First-principles data

Boltzmann equation in PET-MAD, on a structure that the potential relaxed and DFT didn't run on CuCdPtTiO6 [P2221], temperature: 300 finished: mean phonon thermal conductivity κph at room temperature from the Peierls-Boltzmann equation with a learned interatomic potential = 5.76 W m⁻¹ K⁻¹, lattice contribution to the thermal conductivity at room temperature, maximum over all directions (Boltzmann transport, machine-learnt potential) = 8.17 W m⁻¹ K⁻¹, lowest directional lattice thermal conductivity at room temperature from the Boltzmann transport equation with a machine-learning interatomic potential = 2.98 W m⁻¹ K⁻¹, ratio of κL along the most conductive direction to that along the least conductive at room temperature (Boltzmann transport, ML interatomic potential) = 2.74, isotopically pure mean κL at room temperature (MLIP, BTE) = 5.81 W m⁻¹ K⁻¹, MLIP-predicted mean relative line width of the phonon modes at room temperature from the Peierls-Boltzmann equation = 3.49 %
Boltzmann equation in PET-MAD, on a structure that the potential relaxed and DFT didn't run on Li12N2Cl3F3 [Ia-3d], temperature: 300 finished: mean phonon thermal conductivity κph at room temperature from the Peierls-Boltzmann equation with a learned interatomic potential = 1.58 W m⁻¹ K⁻¹, lattice contribution to the thermal conductivity at room temperature, maximum over all directions (Boltzmann transport, machine-learnt potential) = 1.58 W m⁻¹ K⁻¹, lowest directional lattice thermal conductivity at room temperature from the Boltzmann transport equation with a machine-learning interatomic potential = 1.58 W m⁻¹ K⁻¹, ratio of κL along the most conductive direction to that along the least conductive at room temperature (Boltzmann transport, ML interatomic potential) = 1.00, isotopically pure mean κL at room temperature (MLIP, BTE) = 1.58 W m⁻¹ K⁻¹, MLIP-predicted mean relative line width of the phonon modes at room temperature from the Peierls-Boltzmann equation = 6.34 %
Boltzmann equation in PET-MAD, on a structure that the potential relaxed and DFT didn't run on RbCuSiTe3 [P213], temperature: 300 finished: mean phonon thermal conductivity κph at room temperature from the Peierls-Boltzmann equation with a learned interatomic potential = 0.20 W m⁻¹ K⁻¹, lattice contribution to the thermal conductivity at room temperature, maximum over all directions (Boltzmann transport, machine-learnt potential) = 0.20 W m⁻¹ K⁻¹, lowest directional lattice thermal conductivity at room temperature from the Boltzmann transport equation with a machine-learning interatomic potential = 0.20 W m⁻¹ K⁻¹, ratio of κL along the most conductive direction to that along the least conductive at room temperature (Boltzmann transport, ML interatomic potential) = 1.00, isotopically pure mean κL at room temperature (MLIP, BTE) = 0.20 W m⁻¹ K⁻¹, MLIP-predicted mean relative line width of the phonon modes at room temperature from the Peierls-Boltzmann equation = 5.98 %
Boltzmann equation in PET-MAD, on a structure that the potential relaxed and DFT didn't run on Be7SiN6 [Pmm2], temperature: 300 finished: mean phonon thermal conductivity κph at room temperature from the Peierls-Boltzmann equation with a learned interatomic potential = 36.09 W m⁻¹ K⁻¹, lattice contribution to the thermal conductivity at room temperature, maximum over all directions (Boltzmann transport, machine-learnt potential) = 51.77 W m⁻¹ K⁻¹, lowest directional lattice thermal conductivity at room temperature from the Boltzmann transport equation with a machine-learning interatomic potential = 24.44 W m⁻¹ K⁻¹, ratio of κL along the most conductive direction to that along the least conductive at room temperature (Boltzmann transport, ML interatomic potential) = 2.12, isotopically pure mean κL at room temperature (MLIP, BTE) = 36.25 W m⁻¹ K⁻¹, MLIP-predicted mean relative line width of the phonon modes at room temperature from the Peierls-Boltzmann equation = 0.83 %
Boltzmann equation in PET-OMat, on a structure that the potential relaxed and DFT didn't run on NiTeO3 [Pnma], temperature: 300 finished: mean phonon thermal conductivity κph at room temperature from the Peierls-Boltzmann equation with a learned interatomic potential = 3.63 W m⁻¹ K⁻¹, lattice contribution to the thermal conductivity at room temperature, maximum over all directions (Boltzmann transport, machine-learnt potential) = 3.85 W m⁻¹ K⁻¹, lowest directional lattice thermal conductivity at room temperature from the Boltzmann transport equation with a machine-learning interatomic potential = 3.39 W m⁻¹ K⁻¹, ratio of κL along the most conductive direction to that along the least conductive at room temperature (Boltzmann transport, ML interatomic potential) = 1.14, isotopically pure mean κL at room temperature (MLIP, BTE) = 3.66 W m⁻¹ K⁻¹, MLIP-predicted mean relative line width of the phonon modes at room temperature from the Peierls-Boltzmann equation = 2.78 %
Boltzmann equation in PET-OMat, on a structure that the potential relaxed and DFT didn't run on BiMnGaO5 [Pbam], temperature: 300 (remark: without scattering by spins) finished: mean phonon thermal conductivity κph at room temperature from the Peierls-Boltzmann equation with a learned interatomic potential = 3.18 W m⁻¹ K⁻¹, lattice contribution to the thermal conductivity at room temperature, maximum over all directions (Boltzmann transport, machine-learnt potential) = 3.35 W m⁻¹ K⁻¹, lowest directional lattice thermal conductivity at room temperature from the Boltzmann transport equation with a machine-learning interatomic potential = 2.88 W m⁻¹ K⁻¹, ratio of κL along the most conductive direction to that along the least conductive at room temperature (Boltzmann transport, ML interatomic potential) = 1.17, isotopically pure mean κL at room temperature (MLIP, BTE) = 3.19 W m⁻¹ K⁻¹, κph(300 K) along a from Boltzmann transport with a machine-learned force field = 3.35 W m⁻¹ K⁻¹
Boltzmann equation in PET-MAD, on a structure that the potential relaxed and DFT didn't run on CuZnF4 [C2/m], temperature: 300 finished: mean phonon thermal conductivity κph at room temperature from the Peierls-Boltzmann equation with a learned interatomic potential = 5.65 W m⁻¹ K⁻¹, lattice contribution to the thermal conductivity at room temperature, maximum over all directions (Boltzmann transport, machine-learnt potential) = 7.19 W m⁻¹ K⁻¹, lowest directional lattice thermal conductivity at room temperature from the Boltzmann transport equation with a machine-learning interatomic potential = 3.76 W m⁻¹ K⁻¹, ratio of κL along the most conductive direction to that along the least conductive at room temperature (Boltzmann transport, ML interatomic potential) = 1.91, isotopically pure mean κL at room temperature (MLIP, BTE) = 5.68 W m⁻¹ K⁻¹, MLIP-predicted mean relative line width of the phonon modes at room temperature from the Peierls-Boltzmann equation = 3.68 %
Boltzmann equation in PET-MAD, on a structure that the potential relaxed and DFT didn't run on KCdInP2 [P3m1], temperature: 300 finished: mean phonon thermal conductivity κph at room temperature from the Peierls-Boltzmann equation with a learned interatomic potential = 2.76 W m⁻¹ K⁻¹, lattice contribution to the thermal conductivity at room temperature, maximum over all directions (Boltzmann transport, machine-learnt potential) = 3.57 W m⁻¹ K⁻¹, lowest directional lattice thermal conductivity at room temperature from the Boltzmann transport equation with a machine-learning interatomic potential = 1.13 W m⁻¹ K⁻¹, ratio of κL along the most conductive direction to that along the least conductive at room temperature (Boltzmann transport, ML interatomic potential) = 3.15, isotopically pure mean κL at room temperature (MLIP, BTE) = 2.78 W m⁻¹ K⁻¹, fractional contribution of the wave-like channel to κph at room temperature from the BTE using a machine-learning potential (MLP) = 1.98 %